Calculated properties

- N on the O site of o-Hf₀.₅Zr₀.₅O₂ sandwiched between TiN(111) electrodes having 5.6 more O per nm², in Hf₀.₅Zr₀.₅O₂ (orthorhombic), d = 6.3 Å from the outer electrode plane at interface 1, bonded neighbors 2 Hf + 1 Zr, 6.3x10^13 cm^-2: DFT (r2SCAN) (remark: one site in one model; the defect moves or rebonds away from this site; the oxide holds a little charge at the Fermi level) stable charge state for EF at the electrode Fermi level -1 e
- monolayer NbOBr₂ in the NbOI₂ structure, biaxially strained by -4%, initialized in a polar state and then relaxed: DFT (r2SCAN) (remark: not checked against measurements; it has no polar well) VBM energy with the top-side vacuum level set to zero -6.038 eV, CBM vs. vacuum (top surface) -4.892 eV